First-principles data

CdCl$_6$Mg$_2$ (space group #162) | HSE06+D3 | E$_f$: -1.85 eV/atom
O$_{14}$S$_2$Sm$_2$Te$_2$Zn (space group #2) | r²SCAN | E$_f$: -2.07 eV/atom
clinosafflorite (As$_2$Co) | r²SCAN | E$_f$: -0.28 eV/atom; vs observed: formation enthalpy = -92.1 kJ/mol
B$_6$LiSi (space group #74) | r2SCAN+rVV10 | E$_f$: -0.14 eV/atom
Zn2I3Cl3 (space group C2) | r2SCANh | E$_f$: -0.93 eV/atom
NaAg5Si3O9 (space group P212121) | r²SCAN | E$_f$: -1.71 eV/atom
Na4CaPd (space group Cmcm) | r²SCAN | E$_f$: -0.20 eV/atom
nickelskutterudite (As$_3$Ni) | r²SCAN | E$_f$: -0.19 eV/atom
tetragonal F$_4$PbSn | r2SCAN+rVV10 | E$_f$: -2.53 eV/atom
HgGe6SiSbAs (space group Imm2) | r²SCAN | E$_f$: 0.06 eV/atom
Al$_3$LiSb$_2$Si (space group #156) | r²SCAN | E$_f$: -0.24 eV/atom
Ag$_2$Al$_2$STe$_3$ (space group #5) | r2SCAN+rVV10 | E$_f$: -0.50 eV/atom
B$_3$BiC$_3$PdSc$_2$ (space group #146) | r²SCAN | E$_f$: -0.46 eV/atom
Ge$_2$RaTe$_5$ (space group #227) | r2SCAN+rVV10 | E$_f$: -0.50 eV/atom
PbSe$_4$Sn$_3$ (space group #160) | r2SCAN+rVV10 | E$_f$: -0.49 eV/atom
N$_2$OSc$_2$Y (space group #156) | r²SCAN | E$_f$: -2.49 eV/atom